formula, space group, case, functional, remark, result
tetragonal BaPd2Sb2, No. 139, +3.6% uniaxial strain along [100], HSEsol, -, calculated VBM–CBM gap 0.00 eV
monoclinic AlVNb2O8, No. 8, no spin, PBEsol+U, doubtful: it includes the strain energy of another functional's geometry, energy relative to the solution obtained from ferromagnetic initial spins 1525 meV per V atom